At the r2SCAN+rVV10 level, P6/mmm YGa2(0001) on 6H SiC(0001)B shows a shortest distance across of 2.31 Å and an interface dipole of -1.65 eV. According to r2SCAN+rVV10, tetragonal Ir3Si(110) grown on monoclinic Bi2Se3O10(100) has a shortest distance across of 2.02 Å and an interface dipole of -1.65 eV. At the r2SCAN+rVV10 level, cubic LuMg(100) grown on tetragonal Cu2ZnGeSe4(001) shows a shortest distance across of 2.66 Å and an interface dipole of -1.45 eV. At the r2SCAN+rVV10 level, rhombohedral KPrS2(10-14) grown on cubic Si(100) shows a shortest distance across of 2.21 Å and an interface dipole of -1.29 eV. At the r2SCAN+rVV10 level, fcc Ag(110) grown on tetragonal K2PtCl4(100) shows a shortest distance across of 2.81 Å and an interface dipole of 1.65 eV. According to r2SCAN+rVV10, fcc Au(110) grown on tetragonal AlGaAs2(112) [zincblende (110)], fit 2 has a shortest distance across of 2.48 Å and an interface dipole of 0.344 eV. According to r2SCAN+rVV10, Fm-3m Au(111) on R-3m RbLaS2(10-14), fit 2 has a shortest distance across of 2.54 Å and an interface dipole of 1.90 eV. At the r2SCAN+rVV10 level, tetragonal Ta5Si3(101) grown on cubic Rb2Se(111) shows a shortest distance across of 2.61 Å and an interface dipole of 2.96 eV. According to r2SCAN+rVV10, hexagonal CdS(0001)A grown on rhombohedral Al2O3(0001) has a shortest distance across of 2.26 Å. According to r2SCAN+rVV10, trigonal Ta2C(01-11) grown on zircon-type ZrSiO4(110) has a shortest distance across of 2.04 Å and an interface dipole of 0.229 eV. At the r2SCAN+rVV10 level, cubic LaS(100) grown on InSe(0001) [P-6m2] shows a shortest distance across of 3.01 Å and an interface dipole of -2.53 eV. At the r2SCAN+rVV10 level, CsCl-type PrCd(110) grown on hexagonal CuScO2(11-20) shows a shortest distance across of 2.36 Å and an interface dipole of 1.01 eV. According to r2SCAN+rVV10, cubic K2Se(110) grown on trigonal SiO2(10-10), fit 2 has a shortest distance across of 2.18 Å. At the r2SCAN+rVV10 level, Fm-3m Co2MnGe(100) on Pnma CaZrO3(010) shows a shortest distance across of 1.89 Å and an interface dipole of 0.726 eV. According to r2SCAN+rVV10, monazite NdPO4(010) grown on cubic Si(111), fit 2 has a shortest distance across of 1.76 Å. According to r2SCAN+rVV10, P63/mmc Re(10-11) on P3121 GeO2(10-10), fit 4 has a shortest distance across of 2.08 Å.